Computed values

rutile titanium(IV) oxide, Sc incorporated on the Ti sublattice (Sc_Ti), net charge -1 e by DFT-r2SCAN (remark: such values missed their lab check) => initial-state O 1s core-level binding energy shift relative to the pristine crystal, averaged over 4 atoms at 2.1 Å from the defect center (lower value of 2 inequivalent site types at that distance) -0.23 eV, initial-state O 1s core-level binding energy shift relative to the pristine crystal, averaged over 2 atoms at 2.1 Å from the defect center (higher value of 2 inequivalent site types at that distance) -0.15 eV, initial-state O 1s core-level binding-energy shift relative to the perfect crystal, averaged over 4 atoms 3.5 Å from the defect center 0.00 eV
amorphous SiO2 with 4.1 OH/nm², band of the O-H stretch of OH bonded to Si (one mode per cell) at the reacting site after the step O-H* + (O)2Hf(C5H5)(NMe2)* → (O)3Hf(C5H5)* + HNMe2 (earlier: HfCp(NMe2)3 binds at O-H and loses NMe2 as HNMe2, then the grafted group loses NMe2 as HNMe2 to another O-H), slab model with a cell area of 1.5 nm² by DFT-PBEsol (remark: not checked against measurements; one small patch, and a learned potential made the glass; the product may have lower forms) => surface-normal component of the infrared intensity per cell 0.6 km/mol
4H-carborundum, pair made of an interstitial F atom and Al incorporated on the Si sublattice (F_i–Al_Si), hexagonal Si site, spin moment 1 μB in charge state -1 and 0 μB in charge state -2 by DFT-HSE06 (remark: one charge is never the lowest (negative U); the pair isn't bound at some charges; from an extrapolated curve; such values missed their lab check) => relaxation energy in charge state -1, from the equilibrium geometry of charge state -2 0.66 eV, S (q = -1, from the q = -2 geometry) 17
RP-phase Ca4Ti3O10, coherent (001) film at 0% biaxial strain, one P21/c domain, ideal R-P cell axes chosen so that a ≤ b, 0 K, strain held constant by DFT (LDA) (remark: the same calculation in r2SCAN+rVV10 missed its lab check; the Ruddlesden-Popper cell can't hold tilts that may lower it) => min. principal dielectric constant (static) 31.6, second-largest eigenvalue of the total (electronic + ionic) dielectric tensor 102, largest principal zero-frequency dielectric constant 122
non-crystalline Ga-Zn oxide of metal composition Ga:Zn = 1:2, O atom (bonded to 1 Ga and 2 Zn; 3.28 Å from the defect) at an O vacancy holding one H (charge -1; as H on metal; the missing O was bonded to 3 Ga; nearest metals Ga at 1.5 Å, Ga at 1.9 Å, Ga at 2.0 Å, Zn at 2.5 Å and Zn at 3.4 Å) by DFT-r2SCAN (remark: such values missed their lab check; a learned potential made the glass; it may ionize in a larger cell; metals trap two of the electrons, and in HSE06 such forms are almost never as stable as charge +1) => ¹⁷O C_Q 5.60 MHz, EFG asymmetry parameter η 0.75
O-doped Au Σ5 (310)[001] symmetric tilt grain boundary (fcc), solute on the Au site 0.8 Å away from the interface plane, boundary area of 0.54 nm² per solute atom by DFT-r2SCAN (remark: this method missed its lab check; may depend strongly on the coverage) => segregation energy relative to an interstitial site in bulk Au (negative = favorable segregation) -0.46 eV
non-crystalline In-Zn oxide of metal composition In:Zn = 1:2, Zn atom (bonded to 4 O; 3.36 Å from the defect) at interstitial H (charge -1; as a hydroxyl; nearest metals Zn at 2.7 Å, In at 2.7 Å, Zn at 2.8 Å, Zn at 3.1 Å and Zn at 3.1 Å) by HSE06 on r2SCAN geometries (remark: such values missed their lab check; a learned potential made the glass; it may ionize in a larger cell; metals trap two of the electrons, and in HSE06 such forms are almost never as stable as charge +1; includes a lasting rearrangement of the glass) => QCC C_Q for Zn-67 17.6 MHz
hydroxylated monoclinic HfO2(-111) with 2.3 terminal and 2.3 bridging OH/nm², reaction O-H* + CoCp2 → O-Co(C5H5)* + CpH (first ligand exchange), 1.31 nm² simulation cell by HSE06-D3(BJ)//r2SCAN+rVV10 (remark: not checked against measurements; its electronic state is in doubt) => overall reaction energy, from separated reactants to separated products -0.39 eV, desorption energy E_des (gaseous product) -0.24 eV
bare Ir(111), gain peak (mostly the C-H stretch of CH bonded to two C and Ir; the higher in wavenumber of 2 such) in the infrared difference spectrum (after less before, reacting groups only, field normal to the surface, 20 cm-1 line width) of the step RuCp2 → Ru(C5H5)* + C5H5*, 1.0 nm² cell by r2SCAN+rVV10 (remark: not checked against measurements; the product may have lower forms) => IR intensity gained per cell (single-line equivalent at equal height) 1.3 km/mol
cubic yttrium(III) oxide, pair made of Zr incorporated on the Y sublattice and F incorporated on the O sublattice (Zr_Y–F_O), ground-state configuration in each charge state by DFT-r2SCAN (remark: the supercell may bias an open shell's anisotropy; not checked against measurements) => lowest of the three principal elastic dipole components, charge -1, Fermi level pinned to the VBM (positive = lattice dilation) 0.4 eV, median eigenvalue of Pij for q = -1 and EF = Ev (positive = lattice expansion) 2.8 eV, elastic dipole tensor, max. principal value (q = -1, EF at VBM, > 0 for expansion) 6.8 eV
thermal ALD cycle Co(CH2CHCH2)(CO)3 → purge → SiH2I2 → purge for CoSi2 on the Co/Si-terminated (110) surface of CoSi2, doses: 10 Pa for 2 s then 100 Pa for 10 s, with 5 s purges by a mean-field microkinetic model on optB88-vdW//rev-vdW-DF2 (worse than guessing on published processes) (remark: this model missed its lab check; the model has no sink for the precursor's carbon, so any that stays limits growth; some by-products' volatility is assumed; no growth of CoSi2, with solid C favoured; that may be false, as this functional puts deposition too far uphill) => net GPC (Co, 200 °C) 0.00 atoms/nm², net GPC (Si, 200 °C) 0.00 atoms/nm², net GPC (Co, 300 °C) 0.00 atoms/nm², net GPC (Si, 300 °C) 0.00 atoms/nm², net GPC (Co, 400 °C) 0.055 atoms/nm², net GPC (Si, 400 °C) 0.11 atoms/nm²
Al(CH3)2F(ads) → Al(CH3)F(ads) + CH3(ads) on Ni2Al3(10-11) with Al termination by rev-vdW-DF2 (remark: this method puts whole depositions too far uphill) => energy of reaction with all species adsorbed separately -0.22 eV
shorted metal-ferroelectric-metal structure of Pca2_1 ZrO2(001) with Ti-terminated TiN(111) as top and bottom electrodes, 8 cation planes thick, rock-salt TiN strained to fit the film, abrupt single-domain model, polarization counted from cubic fluorite, polarized from bottom to top, with one O moved from the film's outermost layer into the electrode at the bottom interface, one per 80 Å², neutral cell by PBEsol with a finer k-mesh on r2SCAN+rVV10 geometries (remark: the same calculation in r2SCAN+rVV10 missed its lab check; an electrode reconstructed; the defect may be spread over several sites) => film-to-electrode O transfer energy ΔE 0.51 eV
HfSiO4 (space group I41/amd), Co on Hf's site, net spin 5 μB at charge 0 and 4 μB at charge -1 by HISS (remark: such values missed their lab check) => relaxation energy in charge state 0, from the equilibrium geometry of charge state -1 1.19 eV, S (q = 0, from the q = -1 geometry) 31, ħΩ (charge 0, 0/-1 configuration coordinate) 32 meV, relaxation energy in charge state -1, from the equilibrium geometry of charge state 0 1.51 eV, S (q = -1, from the q = 0 geometry) 37, ħΩ (charge -1, 0/-1 configuration coordinate) 36 meV
polar orthorhombic (Pca21) ZrO2 with Sr on 3.12% of the cation sites and Nb on 6.25% of the cation sites, stress-free, one quasi-random Zr29Nb2SrO64 cell, single domain, axis 1 the long one and 3 along the polarization as counted from fluorite by r2SCAN+rVV10 (remark: not checked against measurements) => piezoelectric strain coefficient d33 -2.7 pm/V, piezoelectric strain coefficient d31 -3.5 pm/V, piezoelectric strain coefficient d32 -3.2 pm/V, piezoelectric strain coefficient d15 -2.8 pm/V, piezoelectric strain coefficient d24 9.8 pm/V, substrate-clamped piezoelectric response d33,f along c -4.83 pm/V
Si dangling bond (backed by three N) with the Si replaced by As, near the interface of Si3N4 on the polar faces of GaN, a-Si3N4/GaN(000-1) N-face, interface 2, 1.0 Å into the a-Si3N4 by TASK (remark: one site in one model; shallow levels aren't counted) => stable charge state across the GaN band gap 0.00 e